Zr5Ni2 [C2/c], (100) surface, 7.6 Å film
functional: SevenNet-0 (machine-learned potential)
surface energy: 1.84 J/m2

TaGaO4 [Pnc2, no. 30], (110) surface plane, d_slab = 8.5 Å
functional: HISS
remark: doubtful: it includes the strain energy of another functional's geometry
surface energy: 1.49 J/m2

SnInZn2Ba [P4/nmm, no. 129], (100) surface plane, d_slab = 4.6 Å
functional: r2SCAN+SOC
surface energy: 0.74 J/m2

Cu3NiLa3 [C2/m, no. 12], (001) surface plane, d_slab = 14.5 Å
functional: SOGGA
remark: doubtful: it includes the strain energy of another functional's geometry
surface energy: 1.11 J/m2

SnPbMgSe3 [P3m1, no. 156], (11-20) surface plane, d_slab = 4.1 Å
functional: DFT-LDA
remark: doubtful: it includes the strain energy of another functional's geometry
surface energy: 0.38 J/m2

Mg5S4Se [I4/mmm], (100) surface, 7.4 Å film
functional: GGA-PBEsol
surface energy: 0.90 J/m2

Hg2ZnS3 [Cmc21], (010) surface, 10.5 Å film
functional: GGA-PBEsol
surface energy: 0.29 J/m2

Al8Mo2Nb [C2/m, no. 12], (100) surface plane, d_slab = 9.1 Å
functional: SevenNet-0 (machine-learned potential)
surface energy: 1.49 J/m2

VTa2O6 [P-31m, no. 162], (11-20) surface plane, d_slab = 10.3 Å
functional: PET-OMat-S (machine-learned potential)
surface energy: 1.22 J/m2

La2ScGe2 [P4/mbm], (100) surface, 14.9 Å film
functional: BEEF-vdW
remark: doubtful: it includes the strain energy of another functional's geometry
surface energy: 1.24 J/m2

Pt [I4/mmm, no. 139], (110) surface plane, d_slab = 21.3 Å
functional: SevenNet-l3i5 (machine-learned potential)
surface energy: 1.34 J/m2
lab value: Pt (Fm-3m): mean surface energy = 2.28 J/m² (solid at melting point)

Hf2N [Pnnm, no. 58], (010) surface plane, d_slab = 8.2 Å
functional: r2SCAN meta-GGA
surface energy: 2.66 J/m2

BaMg2O3 [Immm], (100) surface, 5.3 Å film
functional: GGA-PBEsol
surface energy: 1.38 J/m2

Ru3Nb [P6_3/mmc, no. 194], (0001) surface plane, d_slab = 6.5 Å
functional: rVV10
remark: doubtful: it includes the strain energy of another functional's geometry
surface energy: 2.49 J/m2

InAuSr [Pnma, no. 62], (010) surface plane, d_slab = 7.1 Å
functional: HSE06 hybrid DFT
remark: doubtful: it includes the strain energy of another functional's geometry
surface energy: 0.78 J/m2

Sn3CuAuCo [P-3m1, no. 164], (10-10) surface plane, d_slab = 3.5 Å
functional: HSE06 hybrid DFT
remark: doubtful: it includes the strain energy of another functional's geometry
surface energy: 0.88 J/m2